DFT results

Task: estimate the r2SCAN+rVV10 result for monoclinic CoPdTe$_{4}$ (P2/m).
Answer: elastic stiffness constant C$_{46}$ -9.3 GPa

Q: What does r2SCAN give for La2Ni3RuSi4 (P-4m2)?
A: The elastic stiffness constant C$_{11}$ is 247 GPa, the elastic stiffness constant C$_{12}$ is 76.6 GPa, the elastic stiffness constant C$_{13}$ is 95.8 GPa, the elastic stiffness constant C$_{33}$ is 182 GPa, the elastic stiffness constant C$_{44}$ is 98.9 GPa and the elastic stiffness constant C$_{66}$ is 72.1 GPa.

Task: estimate the r2SCAN result for NdCoSi2 (Cmcm).
Answer: elastic stiffness constant C$_{44}$ 80.5 GPa, elastic stiffness constant C$_{55}$ 50.8 GPa and elastic stiffness constant C$_{66}$ 76.9 GPa

Task: estimate the r2SCAN result for monoclinic Sc$_{8}$NiCu$_{2}$ (C2/m).
Answer: elastic stiffness constant C$_{44}$ 49.0 GPa, elastic stiffness constant C$_{55}$ 22.4 GPa, elastic stiffness constant C$_{66}$ 49.3 GPa, elastic stiffness constant C$_{15}$ -0.2 GPa, elastic stiffness constant C$_{25}$ -0.9 GPa and elastic stiffness constant C$_{35}$ -5.8 GPa

Task: estimate the r2SCAN result for tetragonal Mg$_{6}$PdCu (I4/mmm).
Answer: elastic stiffness constant C$_{11}$ 109 GPa, elastic stiffness constant C$_{12}$ 20.7 GPa, elastic stiffness constant C$_{13}$ 46.9 GPa, elastic stiffness constant C$_{33}$ 54.1 GPa, elastic stiffness constant C$_{44}$ 59.5 GPa and elastic stiffness constant C$_{66}$ 26.5 GPa

Task: estimate the r2SCAN result for hexagonal Ca$_{4}$In$_{5}$ (P6$_{3}$/mmc).
Answer: elastic stiffness constant C$_{11}$ 69.6 GPa, elastic stiffness constant C$_{12}$ 23.0 GPa, elastic stiffness constant C$_{13}$ 21.1 GPa, elastic stiffness constant C$_{33}$ 54.0 GPa and elastic stiffness constant C$_{44}$ 8.0 GPa

Task: estimate the r2SCAN result for YScAu4Al2 (R-3m).
Answer: elastic stiffness constant C$_{11}$ 176 GPa, elastic stiffness constant C$_{12}$ 98.5 GPa, elastic stiffness constant C$_{13}$ 95.5 GPa, elastic stiffness constant C$_{33}$ 98.2 GPa, elastic stiffness constant C$_{44}$ 39.0 GPa and elastic stiffness constant C$_{14}$ -17.5 GPa

Task: estimate the r2SCAN result for orthorhombic Ta$_{2}$Nb$_{10}$Sn$_{3}$As (Pmmm).
Answer: elastic stiffness constant C$_{11}$ 285 GPa, elastic stiffness constant C$_{12}$ 127 GPa, elastic stiffness constant C$_{13}$ 114 GPa, elastic stiffness constant C$_{22}$ 269 GPa, elastic stiffness constant C$_{23}$ 143 GPa and elastic stiffness constant C$_{33}$ 274 GPa